orthorhombic ordered Zr0.25Hf0.75C in Pmmm, no. 47 was studied in r2SCAN meta-GGA, where its near-Fermi-level density of states (DOS, window half-width ≈ 0.2 eV) equals 0.121 states/eV per atom.

Within MS-PBEl, tetragonal Fe4HfSi3 in P4/mmm, no. 123 ((001) in-plane biaxial strain of -1%) (remark: doubtful: the average over energy may be far from the value at the Fermi level itself, and can even change the other way) is found to have a near-Fermi-level density of states (DOS, window half-width ≈ 0.2 eV) of 0.188 states/eV per atom.

monoclinic AgMnO2 in C2/m, no. 12 was studied in DFT-LDA (remark: not the ground state), where its near-Fermi-level density of states (DOS, window half-width ≈ 0.2 eV) equals 0.245 states/eV per atom, its ⟨vF⟩ equals 2.014 10⁵ m/s, its spin polarization around the Fermi energy equals -2.26 % and its maximum local spin moment equals 3.524 μB.

trigonal platinum monogermanide in P3m1, no. 156 (constrained to the SnGe lattice) was studied in DFT-LDA, where its near-Fermi-level density of states (DOS, window half-width ≈ 0.2 eV) equals 0.863 states/eV per atom.

orthorhombic niobium subcarbide in Pnnm, no. 58 was studied in HSE06 hybrid DFT, where its near-Fermi-level density of states (DOS, window half-width ≈ 0.2 eV) equals 0.273 states/eV per atom.

Within HSE06 hybrid DFT, HfGe2 in Cmcm (+0.75% biaxial strain in the (001) plane) is found to have a near-Fermi-level density of states (DOS, window half-width ≈ 0.2 eV) of 0.250 states/eV per atom, a strain-induced change in total energy of 1.222 meV per atom and an avg. in-plane stress (+ = tension) of 1.609 GPa.

Within r2SCAN meta-GGA, trigonal Ag3AuSn2 in P-3m1, no. 164 (constrained to the Pd3AuSn2 lattice) is found to have a near-Fermi-level density of states (DOS, window half-width ≈ 0.2 eV) of 0.322 states/eV per atom, a Drude ħω_p (rms average over x, y and z) of 7.185 eV, a free-carrier plasma energy in the ab plane of 7.054 eV, a Drude ħω_p (c-axis component) of 7.441 eV, a bulk resistivity × MFP, directional mean of 10.21 10⁻¹⁶ Ω m² and a resistivity–mean free path product in the basal plane of 10.63 10⁻¹⁶ Ω m².

Within LDA (VWN), trigonal Au5Cu in P-3m1, no. 164 is found to have a near-Fermi-level density of states (DOS, window half-width ≈ 0.2 eV) of 0.297 states/eV per atom.

orthorhombic cobalt monoboride in Cmcm, no. 63 was studied in HISS, where its near-Fermi-level density of states (DOS, window half-width ≈ 0.2 eV) equals 0.158 states/eV per atom and its ⟨vF⟩ equals 4.773 10⁵ m/s.

rhombohedral BaRh2Cd in R-3m, no. 166 was studied in DFT-LDA, where its near-Fermi-level density of states (DOS, window half-width ≈ 0.2 eV) equals 0.584 states/eV per atom.

tetragonal dinickel boride in I4/mcm, no. 140 ((001) biaxial strain, ε∥ = +2%, ε⊥ = 0) was studied in r2SCAN meta-GGA, where its near-Fermi-level density of states (DOS, window half-width ≈ 0.2 eV) equals 0.630 states/eV per atom, its strain-induced change in total energy equals 13.73 meV per atom and its avg. in-plane stress (+ = tension) equals 12.14 GPa.

Within rVV10, rhombohedral Hf2TiSe6 in R-3, no. 148 ((0001) in-plane biaxial strain of +3%) is found to have a near-Fermi-level density of states (DOS, window half-width ≈ 0.2 eV) of 0.241 states/eV per atom, a strain-induced change in total energy of 16.55 meV per atom and an avg. in-plane stress (+ = tension) of 3.450 GPa.

Within optPBE-vdW, Ti2SiSn in I-4m2 (on the lattice of Ti2AlSn) is found to have a near-Fermi-level density of states (DOS, window half-width ≈ 0.2 eV) of 0.906 states/eV per atom and a ⟨vF⟩ of 2.786 10⁵ m/s.

Within GGA-PBEsol, GeSn4C in Cm (at 4.5 GPa) is found to have a near-Fermi-level density of states (DOS, window half-width ≈ 0.2 eV) of 0.133 states/eV per atom.

Within GGA-PBEsol, MoGe in Cmcm (on the lattice of MoSi) is found to have a near-Fermi-level density of states (DOS, window half-width ≈ 0.2 eV) of 0.580 states/eV per atom, a ⟨vF⟩ of 3.596 10⁵ m/s, a Drude ħω_p (rms average over x, y and z) of 4.205 eV and a bulk resistivity × MFP, directional mean of 12.48 10⁻¹⁶ Ω m².

Within GGA-PBEsol, orthorhombic CaPdAg in Imma, no. 74 is found to have a near-Fermi-level density of states (DOS, window half-width ≈ 0.2 eV) of 0.330 states/eV per atom, a Hill shear modulus of 36.53 GPa, a Young's modulus (Voigt–Reuss–Hill average) of 96.26 GPa, a Drude ħω_p (rms average over x, y and z) of 4.542 eV, a bulk resistivity × MFP, directional mean of 17.03 10⁻¹⁶ Ω m² and a Voigt-Reuss-Hill Poisson ratio ν_VRH of 0.318.